[r²SCAN] HfNb3O6 (R-3, #148): orientationally averaged effective hole mass (harmonic average) = 3.011 mₑ
[GGA-PBEsol] Cs2GeTe2 (Ibam, #72) (remark: doubtful): orientationally averaged effective hole mass (harmonic average) = 0.608 mₑ
[TASK] Rb3ReO4 (Imm2, #44), in the Cs3ReO4 lattice (remark: doubtful): orientationally averaged effective hole mass (harmonic average) = 6.309 mₑ
[GGA-PBEsol] Ca5S4Se (C2/m, #12), sheared by +0.75% between the [001] and [010] axes: orientationally averaged effective hole mass (harmonic average) = 0.491 mₑ, strain energy per atom = 0.193 meV atom⁻¹, τ = 0.360 GPa
[rev-vdW-DF2] WOBrCl3 (P1, #1) (remark: doubtful): orientationally averaged effective hole mass (harmonic average) = 1.579 mₑ
[vdW-DF3-opt2] CS2 (Pbcn, #60) (remark: doubtful): orientationally averaged effective hole mass (harmonic average) = 1.454 mₑ
[GGA-PBEsol] InO (P4_12_12, #92): orientationally averaged effective hole mass (harmonic average) = 5.928 mₑ, VRH shear modulus G = 17.47 GPa, VRH-averaged elastic modulus E = 47.74 GPa, c11 = 61.36 GPa, c12 = 50.61 GPa
[HSE] Ta4Os2NiPdSn4 (I-4, #82), +3% biaxial strain in (001), no Poisson relaxation (remark: doubtful): orientationally averaged effective hole mass (harmonic average) = 0.869 mₑ
[r2SCAN+D3(BJ)] CO2 (P4_2/mnm, #136), external pressure of 4 GPa (remark: doubtful: two programs disagree under rVV10): orientationally averaged effective hole mass (harmonic average) = 2.127 mₑ
[rVV10] C2H6Cl5TaTe (Cmc2_1, #36): orientationally averaged effective hole mass (harmonic average) = 1.538 mₑ
[mBEEF] BaCa3O4 (Cmmm, #65) (remark: doubtful): orientationally averaged effective hole mass (harmonic average) = 1.145 mₑ
[r²SCAN] GaAlBAs3 (Cm, #8): orientationally averaged effective hole mass (harmonic average) = 0.194 mₑ, VRH shear modulus G = 60.64 GPa, VRH-averaged elastic modulus E = 148.0 GPa, ν (Hill average) = 0.220, hardness (Vickers, empirical estimate) = 9.157 GPa
[LDA] Cd3ZnSeTe3 (P3m1, #156) (remark: doubtful: the gap is so narrow that the bands may be inverted): orientationally averaged effective hole mass (harmonic average) = 0.125 mₑ
[GGA-PBEsol] SnGa4S7 (Pc, #7), biaxial ε∥ = +2%, (001) plane: orientationally averaged effective hole mass (harmonic average) = 1.489 mₑ, strain energy per atom = 4.067 meV atom⁻¹, mean in-plane normal stress in the tension-positive convention = 1.452 GPa
[GAM] In6GaP7 (R3, #146): orientationally averaged effective hole mass (harmonic average) = 0.191 mₑ
[LDA] C5H5FBrN (P2_1/m, #11) (remark: doubtful): orientationally averaged effective hole mass (harmonic average) = 2.854 mₑ